{"formula": "tetragonal Fe-Co-Ga compound FeCo5Ga4", "sg": "#123", "xc": "DFT (r2SCAN)", "minimum swap energy ΔE_swap over pairs of unlike atoms [eV]": 0.39}
{"formula": "rhombohedral La-Pd compound La3Pd4", "sg": "#148", "xc": "DFT (PBEsol)", "G-modulus [GPa]": 17, "E-modulus [GPa]": 48}
{"formula": "orthorhombic MgB2C2", "sg": "#64", "xc": "r2SCAN+rVV10", "D_calc [g cm⁻³]": 2.45, "formation energy ΔEcp relative to the most competing phases [meV atom⁻¹]": -115, "atomization energy per atom [eV/atom]": 6.19}
{"formula": "ZnInPSe", "sg": "R3m", "case": "(01-18) surface", "xc": "r2SCAN+rVV10", "E_surf [J/m^2]": 0.70}
{"formula": "tetragonal lead copper indium sulfide PbCu7In8S16", "sg": "#82", "xc": "r2SCANh", "theoretical energy band gap [eV]": 0.00}
{"formula": "rhombohedral Mn5Al8", "case": "(11-20)-oriented surface", "xc": "DFT (r2SCAN)", "workfunction [eV]": 4.31}
{"formula": "rhombohedral Sc6TeO12", "sg": "#148", "xc": "derived from a search for surface states (r2SCAN)", "surface-to-bulk band gap ratio (semilocal DFT) [%]": 90}
{"formula": "Cd8Zn23MnTe32", "sg": "P-42m", "xc": "r2SCAN+rVV10", "D_calc [g cm⁻³]": 5.71, "formation energy ΔEcp relative to the most competing phases [meV atom⁻¹]": 12, "atomization energy per atom [eV/atom]": 2.60}
{"formula": "Ce2BiN", "sg": "P4/nmm", "xc": "r2SCAN+rVV10", "remark": "the magnetic order is undecided", "largest site-resolved magnetic moment [Bohr magnetons]": 0.91, "saturation magnetization [T]": 0.22, "magnitude of the spin polarisation P at the Fermi energy [%]": 85, "energy gain of the FM state over the most stable alternative spin configuration [meV per magnetic atom]": 2}
{"formula": "orthorhombic platinum hafnium selenide Pt15HfSe16", "sg": "#42", "xc": "DFT (r2SCAN)", "enthalpy of formation [eV/atom]": -0.41}
{"formula": "orthorhombic Y-In compound Y3In5", "sg": "#63", "xc": "r2SCAN+rVV10", "enthalpy of formation [eV/atom]": -0.63}
{"formula": "monoclinic iron nickel arsenide FeNiAs4", "sg": "#14", "xc": "DFT (r2SCAN)", "D_calc [g cm⁻³]": 7.23, "formation energy ΔEcp relative to the most competing phases [meV atom⁻¹]": 18, "atomization energy per atom [eV/atom]": 3.67, "density of states at the Fermi level [per eV per atom]": 0.16, "experimental value": "Fe0.5Ni0.5As2 (alloy, loellingite, Pnnm): density 7.28 g/cm³"}
{"formula": "Ba2SrWO6", "sg": "R-3", "xc": "r2SCAN+U, scaled to measurement", "r2SCAN+U-derived photon energy of Mn(II) emission [eV]": 1.97}
{"formula": "Ti3SiN", "sg": "Cmcm", "xc": "r2SCAN, Reuss's bound at 300 K", "BR (300 K, r2SCAN) [GPa]": 179.9}
{"formula": "Ca2LaAgF8", "sg": "I4/mmm", "xc": "hybrid DFT (HSE06)", "theoretical min. direct gap [eV]": 5.68}
{"formula": "orthorhombic ZnSnN2", "sg": "#33", "case": "element: N, hole: whole", "xc": "r2SCAN, with a whole hole", "energy of the first inflection in the nitrogen K-edge XANES in the full core-hole (FCH) approximation [eV]": 398.0, "full-core-hole first-peak position in N 1s XAS [eV]": 398.8, "N K-edge XANES first-peak cross section (full core hole) [Mb]": 1.351, "energy of the strongest N K-edge peak (full core hole) [eV]": 402.0}
{"formula": "MnBe16Sn7Ge8As32", "sg": "P-4", "xc": "DFT (r2SCAN)", "net magnetic moment μ [Bohr magnetons per atom]": 0.00}
{"formula": "Hg2CdTe2S", "sg": "Cc", "xc": "hybrid DFT (HSE06)", "theoretical min. direct gap [eV]": 0.53, "theoretical band gap with SOC [eV]": 0.33}
{"formula": "Al2GeS", "sg": "I-42d", "xc": "HSE06+D3", "mean atomic volume [Å^3/atom]": 21.2}
{"formula": "orthorhombic Sc-Ti compound ScTi", "sg": "#57", "xc": "r2SCAN+rVV10", "elongation of the equilibrium crystal shape": 1.01, "particle flatness (Wulff model)": 1.38, "fraction of the Wulff shape covered by the predominant {hkl} family [%]": 34, "average surface energy γ_avg of the Wulff particle [J/m^2]": 1.504, "E_f of a 5 nm nanoparticle [eV/atom]": 0.314, "sphericity (Wulff construction)": 0.91}
{"formula": "rhombohedral cesium lanthanum telluride CsLaTe2", "sg": "#166", "xc": "r2SCAN+rVV10", "compression modulus [GPa]": 28}
{"formula": "orthorhombic dysprosium nickel germanide DyNiGe", "sg": "#62", "case": "(1 0 1)-oriented surface", "xc": "DFT (r2SCAN)", "r2SCAN molecular adsorption energy of CH4 [eV]": -0.25}
{"formula": "Sc4O", "sg": "P2/m", "xc": "DFT (r2SCAN)", "D_calc [g cm⁻³]": 3.38, "formation energy ΔEcp relative to the most competing phases [meV atom⁻¹]": 30, "atomization energy per atom [eV/atom]": 5.05, "density of states at the Fermi level [per eV per atom]": 0.79}
{"formula": "trigonal titanium tin nitride Ti6Sn2N", "sg": "#164", "xc": "DFT (r2SCAN)", "D_calc [g cm⁻³]": 6.15, "formation energy ΔEcp relative to the most competing phases [meV atom⁻¹]": -16, "atomization energy per atom [eV/atom]": 5.15, "density of states at the Fermi level [per eV per atom]": 0.66}